Computed values

formula & space group & system & functional & formation energy [eV per atom] & observed \\
\hline
BaPtSi & P213 & - & r²SCAN & -1.08 & - \\
CrO(OH) & P213 & - & PBE+U & -1.85 & Cr2O3(H2O) (phase not stated): formation enthalpy -360 kcal/mol (298 K) \\
Ti$_{3}$Fe$_{3}$C & P4/nmm, #129 & - & r²SCAN & -0.35 & - \\
Ti$_{2}$CoGa$_{8}$ & P4/mmm, #123 & - & r²SCAN & -0.33 & - \\
Cs$_{2}$NaAuI$_{4}$Cl$_{2}$ & P2$_{1}$/c, #14 & no spin & GGA-PBE & -1.07 & - \\
MnAuZn & Pnma, #62 & - & r²SCAN & -0.24 & - \\
BaOs2Ge2 & I4/mmm & - & GGA-PBE & -0.14 & - \\
La8Bi3I8 & P-3m1 & - & r²SCAN & -1.46 & - \\
CsMgFeTe$_{3}$ & Cmcm, #63 & - & r²SCAN & -0.76 & - \\
Cs2Zn3N2S & R-3m & - & r²SCAN & -0.31 & - \\
NaAu3Sn2 & C2/c & - & r²SCAN & -0.13 & - \\
Li$_{2}$MnN$_{2}$ & P-3m1, #164 & - & r²SCAN & -0.64 & - \\
AgTaCl$_{7}$ & P-1, #2 & - & r²SCAN & -1.21 & - \\
InPaF$_{6}$ & R-3, #148 & - & r²SCAN & -3.46 & - \\
Si$_{7}$P$_{3}$H$_{13}$ & P1, #1 & - & r²SCAN & -0.02 & - \\
LiCuNb$_{2}$S$_{4}$ & Pmma, #51 & - & r2SCAN+rVV10 & -1.21 & - \\